Within DFT (LDA), Zn2CdS2Se(100) surface in I-4m2 (film 4.0 angstroms in thickness) is found to have an electron affinity of 3.72 eV.

ordered Ta0.5Nb1.5VC3(100) surface in C2/m (film 13.8 angstroms in thickness) was studied in DFT-r2SCAN, where its density of states within about 0.2 eV of the Fermi energy equals 0.434 states/eV per atom.

SnZnNa2O4(010) surface in C2/m (film 6.3 angstroms in thickness) was studied in PBEsol+D3, where its valence band maximum below the vacuum level equals 4.85 eV.

The (001) surface of rock-salt InP in Fm-3m (11.1 Å film) was studied in DFT-PBE, where its computed band gap equals 0.00 eV. In the lab, bulk InP (zincblende, F-43m) shows a band gap of 1.34 eV (298 K, direct).

A neutral H interstitial (H_i) in 2H-copper indium oxide in P6_3/mmc (32 atoms per supercell, pure elements as reference) was studied in PET-OMat-S (machine-learned potential), where its formation energy E_f equals 0.58 eV.

NiFeB2(010) surface in Amm2 (film 5.8 angstroms in thickness) was studied in PET-OMat-S (machine-learned potential), where its E_surf equals 2.83 J/m².

MoGeSi in P2_1/m was studied in PET-OMAD-S (machine-learned potential), where its ΔEf equals -0.40 eV atom⁻¹.

NbTiB2(010) surface in Amm2 (film 6.6 angstroms in thickness) was studied in DFT (LDA), where its density of states within about 0.2 eV of the Fermi energy equals 0.793 states/eV per atom.

ordered AlTe0.25Se0.375S0.375 in Cm was studied in SCAN, where its computed lowest direct bandgap equals 1.524 eV.

GeSiO4 in C2 was studied in DFT-PBE, where its density ρ equals 2.659 g/cm3, its average nearest-neighbor distance ⟨dNN⟩ equals 1.684 Å, its cell length a equals 12.67 Å, its b equals 5.097 Å, its unit-cell parameter c equals 8.736 Å and its conventional unit cell angle β equals 133.1 degrees.

ordered Ga0.5Al0.5P in I-42d was studied in DFT-PBE, where its ΔEf equals -0.52 eV atom⁻¹.

A 2D sheet of 1T-hafnium disulfide (3-layer) was studied in LAK, where its valence band maximum below the vacuum level equals 6.80 eV.

TiZrN2 in P4/mmm was studied in DFT-r2SCAN, where its density of states within about 0.4 eV of the Fermi energy equals 0.422 states/eV per atom.

Within DFT (LDA), a 2D sheet of BiSnSbTe4 in P2_1/m (2-layer) is found to have a cleavage energy Ecl of 0.26 J/m².

A neutral N vacancy (site 6 of 8) in In3Ga2Al3N8 in P3m1 (48-atom cell) was studied in DFT-r2SCAN, where its average outward movement of the atoms coordinating the defect site equals -0.059 Å and its largest host-atom relaxation distance equals 0.293 Å.

A sheet of HfSn2Se6 in C2/m (1 layer) was studied in HSE06@PBE, where its electron affinity equals 5.30 eV.